Computed values

Within LDA, Ca₂Sn₃O₈ [#12] is found to have a volume of 13 Å³ per atom. α-NbPd₃ (-1.5% biaxial strain in the (110) plane) was studied in PET-OMat-S (machine-learned potential) (remark: without LO-TO splitting), where its top optical phonon equals 215 cm⁻¹.